Calculated properties

According to r2SCAN, PdNiF6 in R-3 (+0.75% shear strain between [0001] and [11-20]) has a lowest Γ-point phonon frequency excluding acoustic modes (imaginary reported as negative) of 161.3 cm^-1.